Relaxed structures from a DFT study of W on Hf's site near the interface of amorphous HfO2 on amorphous InGaZn4O7

They can include metastable forms and reference structures, such as a clean host or a free molecule. Learned potentials proposed many of the starting structures, and made any amorphous part.

A periodic cell (Ga11Hf39In11O157WZn44), relaxed in r2SCAN:
263
Lattice="11 0 0 0 11 0 0 0 26.5684" pbc="T T T"
O 4.374 8.591 0.084
O 10.931 7.102 0.542
O 2.94 6.437 0.629
In 1.491 2.509 0.853
O 6.739 8.96 0.925
O 9.697 9.482 0.88
Zn 7.324 7.108 1.131
Zn 0.112 10.795 1.069
O 6.163 5.548 1.297
O 1.878 9.973 1.263
Zn 2.866 8.355 1.437
Zn 5.879 1.789 1.46
O 1.27 4.469 1.458
O 5.167 10.971 1.513
In 7.969 10.493 1.607
O 10.853 1.57 2.007
Zn 4.413 5.986 1.971
Zn 3.308 0.037 2.12
Zn 10.159 7.909 2.189
O 7.783 1.441 2.29
O 2.624 1.834 2.47
O 5.365 3.264 2.553
O 8.891 4.123 2.636
Zn 5.52 9.129 2.554
Zn 6.914 4.358 2.687
Ga 9.286 2.359 2.76
O 8.409 7.251 2.774
O 4.206 7.786 2.837
Zn 1.45 5.165 3.215
O 3.434 5.403 3.589
O 0.103 6.515 3.62
O 7.038 9.949 3.582
Zn 0.97 1.833 3.719
In 3.727 3.204 3.755
O 10.263 9.172 3.888
O 3.987 10.549 3.967
In 9.042 5.697 4.103
Zn 5.78 0.243 4.377
O 1.701 3.52 4.419
O 9.951 1.871 4.492
O 2.184 8.352 4.526
Zn 8.213 8.695 4.471
O 7.093 4.869 4.599
Ga 3.592 7.016 4.607
Zn 10.147 10.936 4.706
Ga 0.403 7.952 4.756
O 5.037 2.05 5.017
O 1.271 0.285 5.079
Ga 2.742 10.017 5.154
Zn 6.387 3.35 5.474
O 5.066 7.382 5.65
O 8.284 7.185 5.656
O 10.07 4.95 5.835
Zn 1.064 4.677 5.911
Zn 9.576 3.059 6.093
Zn 6.532 6.135 6.072
O 8.904 10.36 6.085
O 2.412 6.095 6.218
O 6.014 10.831 6.373
Ga 1.196 1.329 6.64
O 0.118 7.933 6.57
O 7.788 2.398 6.715
Zn 5.382 8.964 6.707
Zn 4.697 1.305 6.766
Ga 7.703 0.483 6.912
O 0.468 2.976 6.923
O 5.386 4.505 6.872
O 3.287 9.459 6.87
In 9.49 6.55 7.296
O 2.872 1.106 7.387
Zn 3.729 5.284 7.444
Zn 10.204 9.554 7.351
Zn 2.021 7.667 7.526
O 0.131 0.272 7.727
O 7.686 5.498 7.963
O 6.376 8.32 8.314
In 6.649 3.623 8.392
O 5.258 2.012 8.507
Ga 2.693 10.445 8.459
O 7.742 0.248 8.736
Zn 0.677 3.858 8.706
O 10.734 5.555 8.709
O 3.517 6.889 8.815
O 9.434 8.373 8.755
O 2.635 4.139 8.86
O 1.521 9.055 8.892
Zn 3.353 2.354 9.173
Zn 4.661 8.353 9.385
Ga 0.281 0.913 9.458
Zn 5.831 0.508 9.562
In 6.746 6.445 9.563
O 4.253 10.253 9.574
O 2.09 0.78 9.832
In 7.734 9.316 9.787
O 10.747 2.592 9.876
O 5.373 4.894 10.068
In 10.946 8.906 10.282
Zn 8.33 1.349 10.41
O 7.396 3.093 10.429
In 3.324 5.498 10.407
Ga 10.273 5.881 10.417
O 10.15 10.875 10.424
O 6.079 8.02 10.831
O 8.442 6.108 10.878
O 4.069 2.14 11.052
O 0.548 7.063 11.116
O 6.972 10.984 11.109
Zn 5.595 3.357 11.352
In 3.432 0.032 11.482
O 8.979 8.84 11.522
Zn 8.424 4.252 11.626
Zn 10.789 2.639 11.825
O 10.428 4.559 11.76
O 1.679 9.855 11.924
O 2.296 4.634 12.115
O 3.772 6.889 12.141
Zn 2.169 8.02 12.079
Zn 9.392 10.609 12.249
O 9.131 1.601 12.332
Zn 2.746 2.719 12.369
Zn 8.354 7.332 12.528
Ga 5.235 7.99 12.516
O 4.748 9.783 12.638
Zn 0.626 5.694 12.826
Zn 6.45 10.782 12.946
O 1.011 1.901 13.19
O 5.104 4.006 13.213
O 6.577 7.057 13.43
O 3.696 1.032 13.477
O 8.188 4.109 13.576
Zn 3.539 5.278 13.556
Zn 1.077 10.817 13.569
O 1.445 7.268 13.726
O 6.554 1.618 13.819
Ga 8.289 2.268 13.871
Zn 6.477 5.108 13.946
O 9.662 6.6 13.86
O 10.246 10.006 13.9
Zn 10.749 8.146 14.346
O 7.19 9.605 14.336
O 2.858 3.227 14.456
Zn 4.089 10.314 14.603
Hf 4.844 2.253 14.681
O 10.919 4.011 14.792
O 4.528 8.283 14.779
O 2.142 9.904 14.968
W 1.199 2.745 15.052
O 9.252 1.481 15.219
Hf 9.232 5.243 15.326
O 3.073 5.802 15.418
Hf 2.603 7.768 15.384
Hf 8.786 10.322 15.421
Hf 6.541 7.886 15.531
O 7.274 5.912 15.611
O 0.892 1.143 15.744
O 4.792 0.705 16.026
O 5.055 3.784 16.052
O 0.676 7.899 16.143
O 8.519 8.329 16.123
O 8.16 3.738 16.219
O 7.564 0.401 16.634
O 10.334 9.991 16.647
O 1.818 3.38 16.721
Hf 1.356 10.258 16.943
O 5.312 6.523 17.003
O 9.805 5.991 17.064
O 5.916 9.079 17.066
Hf 8.723 2.065 17.234
Hf 3.425 4.759 17.162
O 2.925 8.811 17.168
Hf 6.599 4.709 17.378
Hf 10.173 7.973 17.499
Hf 5.835 0.074 17.701
O 10.236 3.503 18.049
O 1.957 0.757 18.064
Hf 4.48 7.937 18.191
O 10.13 1.006 18.33
O 7.223 2.85 18.331
O 2.972 6.305 18.372
O 4.891 4.31 18.521
Hf 0.848 2.309 18.563
O 0.514 9.264 18.635
O 7.681 5.823 18.702
O 8.815 8.66 18.935
O 4.681 9.901 18.981
O 7.424 0.277 19.085
O 2.288 3.843 19.123
O 5.059 1.508 19.21
Hf 9.559 5.12 19.179
O 0.168 6.698 19.2
Hf 9.276 10.618 19.626
O 5.616 7.435 19.835
Hf 4.156 3.247 20.086
Hf 1.765 5.67 20.116
Hf 7.652 7.707 20.304
Hf 7.175 2.02 20.353
O 8.631 3.646 20.375
O 0.597 2.01 20.519
Hf 1.1 8.865 20.467
Hf 4.349 0.008 20.583
O 2.383 10.384 20.631
O 10.921 4.653 20.744
O 2.677 7.558 20.705
O 8.945 1.147 20.876
O 8.937 6.395 20.94
O 5.855 3.442 21.109
O 10.833 10.375 21.052
O 3.319 1.713 21.197
O 3.471 4.923 21.211
O 8.31 9.527 21.287
O 6.13 0.556 21.468
Hf 9.972 2.769 21.598
Hf 4.674 7.392 21.691
Hf 1.566 0.792 21.919
O 4.703 9.457 21.888
O 10.937 7.959 22.035
O 6.695 7.985 22.165
O 1.357 5.885 22.329
Hf 10.152 5.92 22.514
O 5.709 5.883 22.605
O 7.815 2.568 22.656
Hf 6.591 10.042 22.723
O 1.63 3.107 22.895
Hf 9.911 9.875 22.896
O 10.791 1.143 22.975
Hf 6.486 4.08 22.996
O 1.513 9.708 23.018
Hf 2.837 4.558 23.145
O 10.248 3.963 23.223
O 3.566 7.336 23.377
O 8.23 5.495 23.453
Hf 1.53 7.675 23.453
O 8.28 10.901 23.549
O 4.566 3.465 23.621
O 2.385 0.919 23.818
O 8.844 8.262 23.771
Hf 7.09 7.094 24.115
O 5.712 0.603 24.235
Hf 0.462 2.445 24.542
O 10.924 6.726 24.462
O 6.082 8.914 24.497
Hf 7.712 1.492 24.672
O 2.408 5.664 24.807
O 10.732 9.715 24.802
Hf 4.054 1.859 24.871
Zn 9.088 4.149 24.924
O 7.145 3.569 24.977
O 9.496 2.098 25.137
Hf 1.826 10.398 25.088
O 5.584 6.091 25.222
O 2.093 8.367 25.283
O 2.362 2.934 25.537
Hf 3.885 7.118 25.465
O 10.94 4.115 25.732
Hf 9.831 8.106 25.669
O 3.662 0.025 25.796
O 8.16 7.021 25.914
O 0.792 0.903 26.05
Hf 5.552 10.166 26.088
O 7.294 0.354 26.306
Zn 5.89 4.387 26.294
O 5.089 2.589 26.386
Hf 1.073 5.636 26.403

A periodic cell (Ga11Hf39In11O157WZn44, charge +1, net moment 1 μB), relaxed in r2SCAN:
263
Lattice="11 0 0 0 11 0 0 0 26.5684" pbc="T T T"
O 4.375 8.602 0.099
O 10.939 7.115 0.543
O 2.941 6.455 0.632
In 1.509 2.51 0.844
O 6.749 8.971 0.921
O 9.705 9.495 0.88
Zn 7.33 7.118 1.124
Zn 0.133 10.798 1.059
O 6.169 5.557 1.303
Zn 5.888 1.799 1.449
Zn 2.861 8.362 1.438
O 1.87 9.973 1.37
O 1.285 4.47 1.457
O 5.171 10.98 1.525
In 7.976 10.509 1.594
O 10.868 1.579 2.005
Zn 4.418 6.004 1.964
Zn 3.318 0.045 2.14
Zn 10.169 7.926 2.183
O 7.796 1.449 2.296
O 2.637 1.849 2.472
Zn 5.529 9.141 2.539
O 5.391 3.262 2.571
O 8.905 4.131 2.642
Zn 6.929 4.369 2.682
Ga 9.302 2.366 2.752
O 8.421 7.259 2.776
O 4.22 7.798 2.848
Zn 1.463 5.17 3.209
O 3.444 5.416 3.595
O 0.117 6.518 3.63
O 7.049 9.957 3.581
Zn 0.983 1.842 3.712
In 3.738 3.216 3.747
O 10.265 9.176 3.898
O 3.999 10.564 3.991
In 9.057 5.704 4.101
Zn 5.794 0.249 4.375
O 1.716 3.526 4.429
Zn 8.215 8.683 4.44
O 9.963 1.88 4.491
O 2.193 8.358 4.55
O 7.106 4.879 4.604
Ga 3.611 7.038 4.595
Zn 10.148 10.944 4.699
Ga 0.41 7.959 4.76
O 5.043 2.06 5.023
O 1.279 0.297 5.084
Ga 2.747 10.028 5.16
Zn 6.388 3.361 5.461
O 8.288 7.195 5.658
O 5.063 7.387 5.675
O 10.073 4.957 5.841
Zn 1.067 4.685 5.911
Zn 9.58 3.066 6.084
Zn 6.54 6.146 6.064
O 8.919 10.396 6.098
O 2.403 6.099 6.241
O 6.024 10.843 6.38
Ga 1.201 1.339 6.64
O 0.116 7.942 6.574
O 7.79 2.417 6.722
Zn 5.389 8.98 6.712
Zn 4.698 1.308 6.762
Ga 7.708 0.503 6.92
O 0.468 2.981 6.927
O 5.388 4.516 6.87
O 3.293 9.478 6.88
In 9.492 6.561 7.294
Zn 10.203 9.565 7.349
O 2.877 1.128 7.396
Zn 3.737 5.301 7.441
Zn 2.024 7.675 7.527
O 0.163 0.265 7.735
O 7.681 5.515 7.972
O 6.38 8.339 8.325
In 6.643 3.643 8.389
O 5.267 2.024 8.5
Ga 2.688 10.458 8.462
O 7.746 0.264 8.742
Zn 0.679 3.869 8.706
O 10.728 5.561 8.706
O 3.534 6.899 8.823
O 9.434 8.384 8.756
O 2.638 4.152 8.865
O 1.534 9.054 8.9
Zn 3.357 2.365 9.166
Zn 4.663 8.371 9.401
Ga 0.283 0.922 9.461
Zn 5.828 0.526 9.565
In 6.747 6.465 9.569
O 4.253 10.27 9.573
O 2.091 0.79 9.837
In 7.738 9.333 9.793
O 10.746 2.599 9.868
O 5.381 4.904 10.055
In 10.951 8.918 10.282
Zn 8.325 1.357 10.417
O 7.397 3.106 10.415
In 3.332 5.508 10.407
Ga 10.271 5.894 10.413
O 10.152 10.879 10.42
O 6.079 8.027 10.841
O 8.442 6.118 10.871
O 4.078 2.149 11.036
O 0.544 7.074 11.108
O 6.964 10.992 11.103
Zn 5.6 3.367 11.348
In 3.426 0.04 11.482
O 8.979 8.85 11.517
Zn 8.424 4.263 11.62
O 10.43 4.567 11.745
Zn 10.787 2.648 11.82
O 1.673 9.858 11.913
O 2.301 4.641 12.093
O 3.77 6.9 12.118
Zn 2.166 8.028 12.084
O 9.127 1.607 12.32
Zn 9.403 10.617 12.252
Zn 2.75 2.723 12.356
Zn 8.354 7.345 12.53
Ga 5.228 7.996 12.539
O 4.746 9.793 12.621
Zn 0.611 5.697 12.829
Zn 6.448 10.787 12.945
O 1.018 1.906 13.157
O 5.102 4.019 13.192
O 6.584 7.054 13.421
O 3.693 1.038 13.457
Zn 3.531 5.28 13.549
O 8.182 4.111 13.557
Zn 1.079 10.83 13.569
O 1.448 7.259 13.718
O 6.551 1.628 13.799
O 9.671 6.6 13.843
Ga 8.288 2.274 13.868
Zn 6.473 5.107 13.95
O 10.253 10.006 13.893
Zn 10.754 8.146 14.349
O 7.201 9.608 14.318
O 2.859 3.232 14.432
Zn 4.09 10.318 14.594
Hf 4.843 2.258 14.671
O 4.537 8.275 14.733
O 10.919 4.015 14.758
O 2.148 9.897 14.948
W 1.204 2.754 15.038
O 9.256 1.479 15.205
Hf 9.236 5.246 15.318
O 3.075 5.8 15.405
Hf 2.609 7.769 15.377
Hf 8.792 10.32 15.419
Hf 6.548 7.887 15.527
O 7.278 5.913 15.602
O 0.905 1.14 15.704
O 4.79 0.707 16.006
O 5.056 3.79 16.032
O 0.684 7.896 16.133
O 8.524 8.33 16.114
O 8.163 3.735 16.195
O 7.566 0.402 16.623
O 10.345 9.991 16.642
O 1.811 3.387 16.698
Hf 1.365 10.259 16.934
O 9.809 5.995 17.049
O 5.313 6.534 16.986
O 5.913 9.088 17.048
O 2.943 8.82 17.145
Hf 8.724 2.068 17.223
Hf 3.424 4.771 17.161
Hf 6.602 4.711 17.366
Hf 10.187 7.971 17.501
Hf 5.834 0.083 17.692
O 1.95 0.772 18.042
O 10.235 3.508 18.036
Hf 4.487 7.945 18.186
O 10.128 1.01 18.322
O 7.225 2.856 18.315
O 2.974 6.32 18.361
O 4.893 4.318 18.505
Hf 0.841 2.317 18.562
O 0.547 9.253 18.622
O 7.683 5.822 18.683
O 8.827 8.666 18.932
O 4.684 9.91 18.972
O 7.418 0.284 19.077
O 2.286 3.859 19.102
O 5.063 1.519 19.199
Hf 9.555 5.124 19.171
O 0.16 6.691 19.182
Hf 9.268 10.629 19.622
O 5.62 7.444 19.831
Hf 4.156 3.261 20.077
Hf 1.759 5.679 20.113
Hf 7.17 2.028 20.343
Hf 7.654 7.723 20.305
O 8.628 3.65 20.365
O 0.586 2.025 20.514
Hf 1.107 8.886 20.47
Hf 4.351 0.023 20.574
O 2.384 10.406 20.621
O 10.914 4.664 20.746
O 2.673 7.565 20.702
O 8.937 1.155 20.874
O 8.929 6.4 20.933
O 10.826 10.387 21.041
O 5.855 3.454 21.1
O 3.315 1.731 21.174
O 3.463 4.925 21.206
O 8.305 9.538 21.283
O 6.127 0.571 21.467
Hf 9.959 2.778 21.6
Hf 4.674 7.403 21.689
Hf 1.567 0.815 21.907
O 4.702 9.468 21.878
O 10.935 7.963 22.029
O 6.693 7.997 22.166
O 1.355 5.89 22.328
Hf 10.148 5.929 22.506
O 5.705 5.894 22.607
O 7.82 2.581 22.655
Hf 6.584 10.054 22.722
O 1.626 3.109 22.892
Hf 9.908 9.887 22.889
O 10.795 1.148 22.979
Hf 6.482 4.09 22.989
O 1.504 9.715 22.994
Hf 2.832 4.562 23.144
O 10.246 3.97 23.226
O 3.565 7.348 23.373
Hf 1.527 7.679 23.448
O 8.229 5.506 23.45
O 8.276 10.911 23.548
O 4.564 3.473 23.617
O 2.428 0.917 23.784
O 8.842 8.275 23.771
Hf 7.09 7.105 24.114
O 5.706 0.613 24.239
Hf 0.447 2.468 24.542
O 10.926 6.737 24.463
O 6.07 8.924 24.499
Hf 7.712 1.505 24.667
O 2.41 5.679 24.808
O 10.736 9.724 24.792
Hf 4.058 1.867 24.869
Zn 9.078 4.169 24.924
O 7.137 3.579 24.973
Hf 1.827 10.417 25.039
O 9.491 2.11 25.145
O 5.584 6.108 25.229
O 2.104 8.396 25.272
O 2.353 2.944 25.521
Hf 3.886 7.139 25.461
O 10.93 4.133 25.736
Hf 9.835 8.116 25.662
O 3.649 0.035 25.808
O 8.166 7.027 25.912
O 0.804 0.906 26.04
Hf 5.544 10.179 26.088
O 7.281 0.378 26.311
Zn 5.885 4.402 26.288
O 5.075 2.609 26.395
Hf 1.075 5.644 26.402

A periodic cell (Ga11Hf39In11O157WZn44, charge +2), relaxed in r2SCAN:
263
Lattice="11 0 0 0 11 0 0 0 26.5684" pbc="T T T"
O 4.369 8.595 0.118
O 2.934 6.453 0.643
O 10.938 7.109 0.555
In 1.512 2.498 0.846
O 6.751 8.963 0.925
O 9.704 9.49 0.892
Zn 7.325 7.107 1.125
Zn 0.142 10.784 1.059
O 6.163 5.546 1.317
Zn 5.887 1.79 1.447
Zn 2.845 8.354 1.436
O 1.291 4.458 1.466
O 1.85 9.955 1.473
O 5.165 10.971 1.544
In 7.974 10.507 1.591
O 10.87 1.571 2.015
Zn 4.409 6.003 1.962
Zn 3.316 0.035 2.165
Zn 10.169 7.924 2.187
O 7.796 1.437 2.314
O 2.637 1.845 2.483
Zn 5.529 9.137 2.529
O 5.402 3.241 2.599
O 8.905 4.119 2.659
Zn 6.931 4.361 2.687
Ga 9.305 2.354 2.755
O 8.422 7.246 2.786
O 4.224 7.794 2.859
Zn 1.465 5.159 3.216
O 3.443 5.415 3.612
O 7.048 9.946 3.589
Zn 0.984 1.832 3.716
In 3.736 3.209 3.748
O 0.117 6.5 3.653
O 10.257 9.161 3.92
O 3.998 10.559 4.02
In 9.058 5.691 4.109
Zn 5.794 0.236 4.38
O 1.719 3.514 4.447
Zn 8.206 8.653 4.42
O 9.961 1.87 4.501
O 7.106 4.869 4.618
Ga 3.627 7.05 4.581
O 2.192 8.342 4.585
Zn 10.138 10.934 4.701
Ga 0.406 7.945 4.774
O 5.035 2.05 5.038
O 1.276 0.289 5.098
Ga 2.739 10.02 5.176
Zn 6.374 3.353 5.457
O 8.278 7.186 5.67
O 5.049 7.376 5.706
Zn 1.054 4.67 5.923
O 10.06 4.944 5.857
Zn 9.569 3.052 6.085
Zn 6.533 6.138 6.066
O 8.925 10.417 6.124
O 2.372 6.078 6.287
O 6.022 10.835 6.394
O 0.099 7.933 6.588
Ga 1.195 1.329 6.65
O 7.777 2.418 6.74
Zn 5.383 8.977 6.727
Zn 4.686 1.291 6.768
Ga 7.699 0.504 6.938
O 0.454 2.963 6.942
O 5.379 4.509 6.878
O 3.289 9.48 6.898
In 9.481 6.551 7.303
O 2.871 1.131 7.415
Zn 3.732 5.297 7.447
Zn 10.19 9.555 7.358
Zn 2.011 7.656 7.543
O 0.189 0.233 7.755
O 7.665 5.51 7.991
O 6.373 8.338 8.344
In 6.625 3.641 8.396
O 5.266 2.016 8.502
Ga 2.67 10.448 8.473
Zn 0.671 3.86 8.716
O 10.71 5.547 8.713
O 7.737 0.259 8.757
O 3.545 6.888 8.842
O 9.421 8.374 8.766
O 2.629 4.142 8.883
O 1.537 9.027 8.919
Zn 3.35 2.353 9.17
Zn 4.654 8.369 9.425
Ga 0.275 0.908 9.474
Zn 5.811 0.524 9.579
In 6.736 6.464 9.585
O 4.241 10.264 9.581
In 7.73 9.329 9.808
O 2.081 0.776 9.854
O 10.736 2.585 9.87
O 5.378 4.891 10.053
In 10.946 8.907 10.294
Zn 8.308 1.344 10.433
O 7.388 3.098 10.409
In 3.33 5.497 10.418
Ga 10.258 5.887 10.42
O 10.142 10.862 10.424
O 8.43 6.107 10.875
O 6.071 8.013 10.858
O 4.08 2.134 11.03
O 0.528 7.064 11.111
O 6.944 10.978 11.108
Zn 5.595 3.355 11.355
In 3.41 0.025 11.492
O 8.967 8.839 11.521
Zn 8.414 4.253 11.623
O 10.421 4.553 11.739
Zn 10.776 2.635 11.825
O 1.655 9.838 11.912
O 2.297 4.625 12.083
O 3.757 6.89 12.106
Zn 2.152 8.014 12.101
O 9.113 1.592 12.317
Zn 9.403 10.604 12.263
Zn 2.746 2.705 12.352
Zn 8.343 7.337 12.544
Ga 5.212 7.98 12.569
O 4.733 9.78 12.614
Zn 0.583 5.678 12.846
Zn 6.434 10.771 12.954
O 1.016 1.889 13.135
O 5.09 4.011 13.181
O 3.683 1.022 13.447
O 6.579 7.029 13.423
O 8.166 4.092 13.548
Zn 3.512 5.259 13.554
Zn 1.07 10.821 13.58
O 1.442 7.227 13.721
O 6.539 1.617 13.788
O 9.669 6.58 13.838
Ga 8.278 2.258 13.875
O 10.248 9.984 13.894
Zn 6.46 5.085 13.964
O 7.201 9.589 14.31
O 2.852 3.214 14.421
Zn 10.748 8.126 14.362
Zn 4.08 10.3 14.597
Hf 4.834 2.241 14.672
O 10.913 4 14.734
O 4.534 8.248 14.705
O 2.143 9.869 14.94
W 1.199 2.742 15.035
O 9.253 1.457 15.2
Hf 9.231 5.228 15.322
O 3.069 5.778 15.403
Hf 2.605 7.748 15.384
Hf 8.787 10.299 15.425
Hf 6.545 7.866 15.534
O 7.275 5.893 15.603
O 0.909 1.117 15.675
O 4.78 0.689 15.997
O 5.049 3.775 16.021
O 0.682 7.873 16.135
O 8.518 8.31 16.115
O 8.158 3.711 16.183
O 7.558 0.386 16.62
O 10.345 9.97 16.643
O 1.794 3.373 16.687
Hf 1.364 10.242 16.936
O 9.804 5.978 17.046
O 5.307 6.527 16.98
O 5.903 9.077 17.041
O 2.948 8.809 17.136
Hf 8.717 2.05 17.223
Hf 3.413 4.761 17.17
Hf 6.598 4.692 17.366
Hf 10.188 7.952 17.512
Hf 5.826 0.071 17.693
O 1.936 0.766 18.032
O 10.225 3.493 18.034
Hf 4.486 7.933 18.191
O 10.119 0.993 18.324
O 7.219 2.843 18.311
O 2.968 6.314 18.359
O 4.886 4.305 18.499
Hf 0.827 2.305 18.571
O 0.561 9.23 18.622
O 7.676 5.802 18.676
O 8.826 8.654 18.937
O 4.679 9.9 18.974
O 7.408 0.273 19.075
O 2.277 3.853 19.092
O 5.058 1.509 19.199
Hf 9.544 5.108 19.175
O 0.147 6.67 19.179
Hf 9.256 10.618 19.628
O 5.616 7.433 19.836
Hf 4.148 3.254 20.079
Hf 1.747 5.669 20.12
Hf 7.159 2.017 20.342
Hf 7.647 7.719 20.315
O 8.617 3.635 20.367
O 0.57 2.018 20.519
Hf 1.105 8.883 20.481
Hf 4.344 0.015 20.575
O 2.376 10.405 20.62
O 2.663 7.551 20.708
O 10.902 4.655 20.756
O 8.923 1.142 20.881
O 8.916 6.386 20.936
O 10.813 10.377 21.041
O 5.847 3.445 21.102
O 3.304 1.728 21.165
O 3.448 4.908 21.211
O 8.293 9.529 21.288
O 6.117 0.564 21.474
Hf 9.941 2.767 21.611
Hf 4.666 7.395 21.695
Hf 1.56 0.815 21.907
O 4.693 9.46 21.88
O 10.925 7.949 22.034
O 6.684 7.988 22.177
O 1.346 5.877 22.337
Hf 10.138 5.918 22.508
O 5.693 5.885 22.619
O 7.815 2.573 22.664
Hf 6.57 10.046 22.73
O 1.614 3.092 22.898
Hf 9.898 9.879 22.893
O 10.791 1.133 22.992
Hf 6.471 4.081 22.991
O 1.492 9.702 22.985
O 10.237 3.958 23.238
Hf 2.821 4.548 23.152
O 3.556 7.344 23.378
O 8.22 5.497 23.456
Hf 1.517 7.667 23.454
O 4.554 3.462 23.624
O 8.264 10.9 23.557
O 2.453 0.898 23.768
O 8.833 8.267 23.781
Hf 7.082 7.096 24.122
O 5.694 0.602 24.252
O 10.921 6.727 24.475
O 6.052 8.914 24.51
Hf 0.427 2.469 24.55
Hf 7.704 1.5 24.67
O 2.405 5.675 24.817
O 10.732 9.714 24.794
Hf 4.051 1.858 24.877
Zn 9.063 4.168 24.934
O 7.123 3.571 24.979
Hf 1.819 10.414 25.012
O 9.479 2.102 25.161
O 5.577 6.105 25.244
O 2.102 8.401 25.276
O 2.338 2.935 25.517
Hf 3.88 7.139 25.465
Hf 9.831 8.106 25.666
O 3.631 0.028 25.826
O 10.915 4.128 25.751
O 8.165 7.013 25.921
O 0.806 0.891 26.045
Hf 5.53 10.173 26.094
O 7.259 0.384 26.325
Zn 5.872 4.397 26.29
O 5.056 2.609 26.413
Hf 1.068 5.635 26.409
